First-principles data

* calcium copper tin germanide (Ca2Cu4SnGe3) in P-4m2, tetragonal: r²SCAN 450 nm reflectance 36 %, 550 nm reflectance 48 %, 633 nm reflectance 62 %, 650 nm reflectance 64 %
* intermetallic NbRh2Pd in P4/mmm, tetragonal: r²SCAN 450 nm reflectance 65 %, 550 nm reflectance 65 %, 633 nm reflectance 63 %, 650 nm reflectance 64 %